WAu (110) (Pm3̄m, cubic), film thickness 18.1 Å by PBEsol => E_vac − E_F 5.15 eV
Ir₂Pt, thin (010)-oriented layer, ca. 12 Å thick, outermost iridium exchanged for rhodium by TM => E_vac − E_F 5.39 eV
AgCu₂AuSn₂ (010) (Cmcm, orthorhombic), film thickness 6.3 Å by r2SCAN+SOC => E_vac − E_F 4.26 eV
MnIr₃ (111) (Pm3̄m, cubic), film thickness 4.4 Å by vdW-DF-cx => E_vac − E_F 4.76 eV
SrMgGe (001) (Pnma, orthorhombic), film thickness 16.9 Å by PBEsol => E_vac − E_F 2.33 eV
TiW6 (R-3), (11-20) surface, 5.9 Å film by PBEsol => E_vac − E_F 4.56 eV
CaAu₂AgAl₂ (112̄0) (P3̄m1, trigonal), film thickness 6.6 Å by rMS-RPBEl => E_vac − E_F 4.06 eV
SrMgAu (001) (Pnma, orthorhombic), film thickness 8.9 Å by r²SCAN => E_vac − E_F 2.47 eV
NbW8 (I4/mmm), (100) surface, 19.0 Å film by PBEsol => E_vac − E_F 4.43 eV
Ru₄RhAl₅ (101) (P4/mmm, tetragonal), film thickness 8.7 Å by HSE12s+SOC => E_vac − E_F 3.93 eV
ordered Zr₀.₅Ti₀.₅Si₂ (100) (Pmma, orthorhombic), film thickness 3.6 Å by PBEsol => E_vac − E_F 4.32 eV
TaRu (010) (Cmmm, orthorhombic), film thickness 10.1 Å by v2-sregTM => E_vac − E_F 4.17 eV
ordered HgSe₀.₅Te₀.₅ (100) (P4̄m2, tetragonal), film thickness 20.2 Å by PBEsol => E_vac − E_F 4.96 eV
MgSc2N (P63/mmc), (10-10) surface, 8.3 Å film by PBEsol => E_vac − E_F 3.13 eV
MnCoCdSi (110) (P4mm, tetragonal), film thickness 3.9 Å by PBEsol => E_vac − E_F 4.64 eV
MgAuZn₂ (100) (I4/mmm, tetragonal), film thickness 10.1 Å by LDA => E_vac − E_F 4.40 eV
ScPdNiGa (110) (F4̄3m, cubic), film thickness 8.7 Å by PBEsol => E_vac − E_F 3.97 eV
Hf₃ZrBi₂P₂ (112̄0) (P3m1, trigonal), film thickness 9.5 Å by HSEsol => E_vac − E_F 4.22 eV
TiIrCoAl (110) (P4mm, tetragonal), film thickness 10.6 Å by r²SCAN => E_vac − E_F 4.60 eV
WRuGe₂ (110) (Fm3̄m, cubic), film thickness 6.5 Å by HSEsol+SOC => E_vac − E_F 4.63 eV
CaNi2In2 (C2/m), (010) surface, 11.9 Å film by r2SCAN+rVV10 => E_vac − E_F 3.82 eV
IrPtGe₄, thin (110)-oriented layer, thickness: approx. 8 Å by r²SCAN => E_vac − E_F 4.89 eV
MgScAu₂, thin (110)-oriented layer, ca. 9 Å thick, outermost gold exchanged for silver by mBEEF => E_vac − E_F 3.85 eV
YSc2Al6 (P6/mmm), (10-10) surface, 6.7 Å film by LDA => E_vac − E_F 4.51 eV